First-principles data

At the r2SCAN+rVV10 level, (1-ethyl-1,4-cyclohexadiene)(ethylbenzene)ruthenium adsorbed on a full inhibitor layer of butanethiol (bound by BuSH → C4H9S* + ½ H2; 5.6 per nm²), less one molecule per cell, on bare TiN(100) (1.78 nm² cell) (remark: the reference layer relaxed to a lower form) shows a smallest separation between an C atom of the molecule and an H atom of an inhibitor of 2.54 Å, a z-position of the precursor Ru relative to the top heavy atom of the undisturbed layer of 3.1 Å and a Q_Bader(adsorbate) of 0.02 e.

According to r2SCAN+rVV10, tricarbonyl(trimethylenemethane)ruthenium adsorbed on a full inhibitor layer of 3-hexyne (bound by hexyne → C6H9* + ½ H2; 3.3 per nm²) on bare Mo(110) (1.54 nm² cell) has a smallest separation between an C atom of the molecule and an H atom of an inhibitor of 2.73 Å, a z-position of the precursor Ru relative to the top heavy atom of the undisturbed layer of 3.2 Å and a Q_Bader(adsorbate) of -0.01 e.

At the r2SCAN+rVV10 level, bis(ethylcyclopentadienyl)ruthenium adsorbed on a full inhibitor layer of acetylacetone (enol) (bound by Hacac + OH* → C5H7O2* + H2O; 2.8 per nm²) on Cu2O(100) with 5.6 bridging OH per nm² (a model of copper's native oxide) (1.43 nm² cell) shows a smallest separation between an C atom of the molecule and an H atom of an inhibitor of 2.48 Å, a z-position of the precursor Ru relative to the top heavy atom of the undisturbed layer of 2.7 Å and a Q_Bader(adsorbate) of 0.01 e.

At the r2SCAN+rVV10 level, tricarbonyl(2,3-dimethylbutadiene)ruthenium adsorbed on a full inhibitor layer of acetic acid (bound by AcOH → C2H3O2* + ½ H2; 7.6 per nm²), less one molecule per cell, on clean Ru(0001) (1.57 nm² supercell) shows a smallest separation between an C atom of the molecule and an H atom of an inhibitor of 2.50 Å, a z-position of the precursor Ru relative to the top heavy atom of the undisturbed layer of 2.6 Å and a Q_Bader(adsorbate) of -0.01 e.

According to r2SCAN+rVV10, bis(ethylcyclopentadienyl)ruthenium adsorbed on a full inhibitor layer of butanoic acid (bound by nPrCOOH + OH* → C4H7O2* + H2O; 3.4 per nm²), less one molecule per cell, on amorphous SiO₂ with 4.1 OH/nm² (1.45 nm² supercell) (remark: one patch of a glass that a learned potential made; the slab has a lower form) has a smallest separation between an C atom of the molecule and an H atom of an inhibitor of 2.62 Å, a z-position of the precursor Ru relative to the top heavy atom of the undisturbed layer of -0.3 Å and a Q_Bader(adsorbate) of 0.02 e.

According to r2SCAN+rVV10, bis(ethylcyclopentadienyl)ruthenium adsorbed on a full inhibitor layer of butanethiol (bound by BuSH → C4H9S* + ½ H2; 6.1 per nm²), less one molecule per cell, on bare Co(0001) (1.47 nm² cell) has a smallest separation between an C atom of the molecule and an H atom of an inhibitor of 2.60 Å, a z-position of the precursor Ru relative to the top heavy atom of the undisturbed layer of 2.6 Å and a Q_Bader(adsorbate) of 0.01 e.

At the r2SCAN+rVV10 level, bis(ethylcyclopentadienyl)ruthenium adsorbed on a full inhibitor layer of pivalic acid (bound by tBuCOOH + NH2* → C5H9O2* + NH3; 3.4 per nm²) on amorphous Si3N4 with 4.3 NH2 and 4.3 NH per nm² (1.16 nm² cell) (remark: one patch of a glass that a learned potential made; the slab has a lower form) shows a smallest separation between an C atom of the molecule and an H atom of an inhibitor of 2.60 Å, a z-position of the precursor Ru relative to the top heavy atom of the undisturbed layer of 3.2 Å and a Q_Bader(adsorbate) of 0.00 e.